compound & symmetry & system & theory & remark & E_vac − E_CBM [eV] \\
\hline
C20H24N2O14Rb2 & P-1 & (1-11) surface, ending in H (out of HO2) over O (out of HO), half a plane of H, HO, H (out of HO), 2 O (out of HO2) and H, from the bulk band edges & HSE06 hybrid DFT & - & 3.97 \\
CsZn2HP2O8 & Cmce & (010) surface, ending in half a plane of CsH over O, from the bulk band edges & r2SCAN meta-GGA & - & 1.08 \\
YAlS3(010) surface & Pnma & half a layer of Al termination above S, from the bulk band edges & r2SCAN meta-GGA & - & 3.34 \\
AgCuGa2Se4(101) surface & I-4 & Cu termination above Se, from the bulk band edges & r2SCAN meta-GGA & - & 4.64 \\
Cu2MgSiSe4 & I-42m & (103) surface, ending in Cu over Se, from the bulk band edges & r2SCAN meta-GGA & - & 3.90 \\
RbPrTe4 & P4/nbm & (100) surface, ending in 2 Te over RbPr, from the bulk band edges & r2SCAN+rVV10 & 4f levels left out & 3.73 \\
Ga2GeTe(101) surface & I-42d & half a layer of Te termination above Ga, from the bulk band edges & HSE06 hybrid DFT & - & 4.12 \\
Ca3Fe3SbSi2O14 & P321 & (10-10) surface, ending in O over Ca, from the bulk band edges & r2SCAN+U & - & 4.64 \\